First-principles data

With HSE06, we obtain for a sheet of CoSb2O3Br2 (P-1) (2 layers) (remark: not the ground state) an electron affinity (EA) of 3.41 eV.

With r2SCAN, we obtain for Ni₃MnTe₃Se (R3m) (remark: doubtful: the cells may be in different spin or electronic states, so their differences needn't come from the stated change) a ΔH_mix relative to MnNi₃Se₄ (P4̄3m) and MnNi₃Te₄ (P4̄3m) of 67.16 meV/atom.

With r2SCAN+rVV10, we obtain for the (100) surface plane of In₂ZnLaMg (I4̄m2) (9.0 Å thin film) a near-Fermi-level density of states (DOS, window half-width ≈ 0.2 eV) of 0.597 states/eV per atom.

With HSE06, we obtain for Ta substituting for Sc in LaSc2In3 (P4/mmm) (1 in 8) a near-Fermi-level density of states (DOS, window half-width ≈ 0.4 eV) of 0.605 states/eV per atom.

Calculations on a neutral Si vacancy (4-fold site) in Ba2ZnGa4Si3 (P-4m2) (30-atom cell) with PBEsol yield a near-Fermi-level density of states (DOS, window half-width ≈ 0.4 eV) of 0.293 states/eV per atom.

With TASK, we obtain for the (110) surface plane of InCuPdTi (F4̄3m) (4.4 Å thin film) a near-Fermi-level density of states (DOS, window half-width ≈ 0.2 eV) of 0.740 states/eV per atom.

Calculations on an Au dopant on a Ru site (site 2 of 3) in Ru₅La₂Si₄ (Fmmm) (doped with 20% gold) with r2SCAN yield a near-Fermi-level density of states (DOS, window half-width ≈ 0.4 eV) of 0.459 states/eV per atom.

Calculations on BiPd₈Pt₂ (C2/m) with r2SCAN yield a shortest interatomic distance of 2.744 Å.